{"formula": "the gas-phase reaction Ge2H6 + H2O → GeH3(OH) + GeH4", "xc": "r2SCAN-D4//PBE0-D3(BJ)", "remark": "not checked against measurements", "reaction enthalpy at 298 K [kJ/mol]": 12.2}
{"formula": "the gas-phase reaction Ti(iBu)(OMe)3 → TiH(OMe)3 + Me2C=CH2", "xc": "PBE0-D3(BJ)", "remark": "not checked against measurements", "reaction enthalpy at 298 K [kJ/mol]": 114.0, "reaction entropy at 298 K and 1 bar [J/(mol K)]": 171}
{"formula": "the gas-phase oxidative addition Rh(MeCp) + H2 → RhH2(MeCp)", "xc": "r2SCAN-D4//ωB97X-D3(BJ)", "remark": "the same calculation in ωB97M-V missed its lab check on transition metals' reaction enthalpies", "reaction enthalpy at 298 K [kJ/mol]": -153.9}
{"formula": "gas-phase reaction AlH(CH3)Cl → AlCl + CH4", "xc": "ωB97M-V//PBE0-D3(BJ)", "remark": "not checked against measurements", "reaction enthalpy at 298 K [kJ/mol]": 52.9}
{"formula": "the gas-phase reaction Si(OCH3)3(CH2CH2CH3) + cyclo[CH2SiH2CH2SiH2] → Si(OCH3)2(CH2CH2CH3)(CH2SiH2CH2SiH2OCH3)", "case": "second reactant: a molecular model of a carbosilane ring of two Si; surface modeled: a low-k organosilicate", "xc": "r2SCAN-D4//ωB97X-D3(BJ)", "remark": "not checked against measurements", "reaction enthalpy at 298 K [kJ/mol]": -84.9}
{"formula": "gas-phase reaction Si(CH3)3(OCH3) + SiF(OH)(OSiH3)2 → Si(CH3)3(OSiF(OSiH3)2) + CH3OH", "case": "second reactant: a molecular model of a silanol beside a fluoride; surface modeled: silica", "xc": "PW6B95-D3(BJ)//ωB97X-D3(BJ)", "remark": "not checked against measurements", "reaction enthalpy at 298 K [kJ/mol]": -28.6}
{"formula": "gas-phase reaction SiF2 → SiF + F", "xc": "r2SCAN+rVV10//PBE0-D3(BJ)", "reaction enthalpy at 298 K [kJ/mol]": 639.8}
{"formula": "the gas-phase reaction GeMe3(StBu) → GeMe3(SH) + Me2C=CH2", "xc": "CCSD(T)//PBE0-D3(BJ)", "remark": "not checked against measurements", "reaction enthalpy at 298 K [kJ/mol]": 68.9}